Calculated properties

Q: What does HSE06, as a correction to r2SCAN+rVV10 give for a (10-10)-oriented InTlS$_{2}$-III surface [P6$_{3}$/mmc, No. 194]?
A: The IP_HSE06 is 4.63 eV and the electron affinity (EA) from the HSE06 hybrid functional is 3.87 eV.

Task: estimate the r2SCAN result for Sc2Se3 [Fddd].
Answer: theoretical density 4.48 g/cc, ΔE vs. competing phases -100 meV/atom and E$_{coh}$ 5.10 eV per atom
In experiments on Sc2Se3 (Fddd), the density is 4.55 g/cm³ (Sc2S3 type, orthorhombic, 298 K) and the cohesive energy is 4.91 eV per atom (heats of formation).

Task: estimate the r2SCAN result for GaSiO$_{3}$ [P-31m, No. 162].
Answer: static ε$_{r}$ 7.8

Q: What does r2SCAN give for an isolated Ru solute atom in SnZr$_{6}$Mg [P-6m2, No. 187]?
A: The ruthenium heat of solution is 0.46 eV, the solution energy of Ru at the solubility limit is 1.90 eV and the ΔV$_{rel}$(Ru) is -12.3 Å^3.

Q: What does the study of adsorption in HSE06+D4 (starting from r2SCAN+rVV10's structures) give for a (110)-oriented Re$_{2}$Mo$_{2}$ZnS$_{8}$ surface [Imm2, No. 44]?
A: The energy of adsorption of hydrogen from D4-corrected HSE06 is 0.12 eV.

Task: estimate the r2SCAN result for Sr7Os4O19 [C2/m].
Answer: formation energy from the elements -2.21 eV per atom

Q: What does r2SCAN give for a (10-13)-oriented GaCuMn surface [P6$_{3}$/mmc, No. 194]?
A: The E$_{vac}$ − E$_{F}$ is 4.18 eV.

Task: estimate the r2SCAN result for the (201) surface of Bi8NiAl7(BO3)16 [C2] (remark: may be polar).
Answer: surface energy σ 1.02 J/m²

Q: What does DD-RSH-CAM with spin-orbit coupling give for HfZnN$_{2}$ [P3m1, No. 156]?
A: The calculated DD-RSH-CAM direct–fundamental gap difference E$_{g}$,dir − E$_{g}$ is 0.22 eV.

Task: estimate the HSE06 result for HgAg$_{2}$SiSe$_{4}$ [I-4, No. 82].
Answer: calculated E$_{gap}$ 1.33 eV

Q: What does r2SCAN give for a (31-1)-oriented Al$_{7}$MnCu$_{8}$O$_{16}$ surface [C2/m, No. 12]?
A: The surface energy σ is 1.44 J/m².

Q: What does r2SCAN give for a (20-21)-oriented Al$_{9}$Co$_{2}$Na surface [P6/mmm, No. 191] (without spin polarization)?
A: The surface energy σ is 1.33 J/m².

Q: What does r2SCAN give for the (10-11) surface of HfNb3Al2C2 [P63/mmc]?
A: The surface energy σ is 2.41 J/m².

Q: What does r2SCAN give for zircon-type ScVO4 [I41/amd]?
A: The formation energy from the elements is -3.15 eV per atom.

Q: What does HSE06 give for Mo$_{3}$WIn$_{17}$O$_{36}$ [P1, No. 1]?
A: The calculated E$_{gap}$ is 1.15 eV.

Q: What does r2SCAN give for a (10-1)-oriented Sc$_{3}$SiSe$_{2}$ surface [C2/c, No. 15]?
A: The surface energy σ is 0.68 J/m².